Simulation summary

r2SCAN predicts that rhombohedral RuTi₄ (space group R3̄m) has a reflectance at a wavelength of 450 nm of 56 %, a reflectance at a wavelength of 550 nm of 56 %, a reflectance at a wavelength of 633 nm of 56 % and a reflectance at a wavelength of 650 nm of 56 %.
r2SCAN gives ScPt2Si2 (space group P4/nmm) a reflectance at a wavelength of 450 nm of 47 %, a reflectance at a wavelength of 550 nm of 46 %, a reflectance at a wavelength of 633 nm of 48 % and a reflectance at a wavelength of 650 nm of 48 %.
r2SCAN predicts that Hf6CuBi2 (space group P-62m) has a reflectance at a wavelength of 450 nm of 45 %, a reflectance at a wavelength of 550 nm of 48 %, a reflectance at a wavelength of 633 nm of 50 % and a reflectance at a wavelength of 650 nm of 51 %.
r2SCAN gives hexagonal Zn₆TaHf₂ (space group P6/mmm) a reflectance at a wavelength of 450 nm of 45 %, a reflectance at a wavelength of 550 nm of 48 %, a reflectance at a wavelength of 633 nm of 53 % and a reflectance at a wavelength of 650 nm of 53 %.
r2SCAN gives Zr3TiC2Se2 (space group P3m1) a reflectance at a wavelength of 450 nm of 33 %, a reflectance at a wavelength of 550 nm of 39 %, a reflectance at a wavelength of 633 nm of 48 % and a reflectance at a wavelength of 650 nm of 49 %.
r2SCAN gives orthorhombic Al₅Rh₆Zr (space group Cmmm) a reflectance at a wavelength of 450 nm of 43 %, a reflectance at a wavelength of 550 nm of 44 %, a reflectance at a wavelength of 633 nm of 48 % and a reflectance at a wavelength of 650 nm of 48 %.
r²SCAN+rVV10 gives monoclinic BiLa₄SbTe₂ (space group P2/m) a reflectance at a wavelength of 450 nm of 34 %, a reflectance at a wavelength of 550 nm of 31 %, a reflectance at a wavelength of 633 nm of 29 % and a reflectance at a wavelength of 650 nm of 29 %.
r2SCAN gives Li2Sm2Ge3 (space group Cmcm) a reflectance at a wavelength of 450 nm of 46 %, a reflectance at a wavelength of 550 nm of 49 %, a reflectance at a wavelength of 633 nm of 46 % and a reflectance at a wavelength of 650 nm of 46 %.
r2SCAN predicts that rhombohedral Rh₃Hf₂Mg₂ (space group R3̄m) has a reflectance at a wavelength of 450 nm of 42 %, a reflectance at a wavelength of 550 nm of 53 %, a reflectance at a wavelength of 633 nm of 50 % and a reflectance at a wavelength of 650 nm of 49 %.
r2SCAN gives rhombohedral Co₄Fe₃ (space group R3̄m) a reflectance at a wavelength of 450 nm of 55 %, a reflectance at a wavelength of 550 nm of 54 %, a reflectance at a wavelength of 633 nm of 57 % and a reflectance at a wavelength of 650 nm of 58 %.
r2SCAN gives tetragonal Sn₃AlNi₄La₂ (space group P4̄m2) a reflectance at a wavelength of 450 nm of 43 %, a reflectance at a wavelength of 550 nm of 43 %, a reflectance at a wavelength of 633 nm of 47 % and a reflectance at a wavelength of 650 nm of 48 %.
r²SCAN+U gives cubic W₄SrO₁₂ (space group Im3̄m) a reflectance at a wavelength of 450 nm of 8 %, a reflectance at a wavelength of 550 nm of 1 %, a reflectance at a wavelength of 633 nm of 44 % and a reflectance at a wavelength of 650 nm of 61 %.
r2SCAN predicts that tetragonal Ag₃Mg₂Y (space group P4/mmm) has a reflectance at a wavelength of 450 nm of 54 %, a reflectance at a wavelength of 550 nm of 67 %, a reflectance at a wavelength of 633 nm of 71 % and a reflectance at a wavelength of 650 nm of 72 %.
r2SCAN predicts that AgPdO(AsO4) (space group C2/c) has a reflectance at a wavelength of 450 nm of 19 %, a reflectance at a wavelength of 550 nm of 25 %, a reflectance at a wavelength of 633 nm of 33 % and a reflectance at a wavelength of 650 nm of 35 %.
r2SCAN predicts that trigonal SnY₃S₂ (space group P3̄m1) has a reflectance at a wavelength of 450 nm of 33 %, a reflectance at a wavelength of 550 nm of 40 %, a reflectance at a wavelength of 633 nm of 46 % and a reflectance at a wavelength of 650 nm of 49 %.
r2SCAN gives rhombohedral HfYN₂ (space group R3̄m) a reflectance at a wavelength of 450 nm of 2 %, a reflectance at a wavelength of 550 nm of 74 %, a reflectance at a wavelength of 633 nm of 87 % and a reflectance at a wavelength of 650 nm of 88 %.